RbScO2 in P63/mmc was studied in DFT (PBE), where its calculated band gap equals 3.5 eV.
ordered In<sub>0.125</sub>Al<sub>0.875</sub>N in Pm, #6 (same cell size and shape as GaAl<sub>7</sub>N<sub>8</sub>) was studied in HSE06@PBE, where its calculated band gap equals 4.3 eV.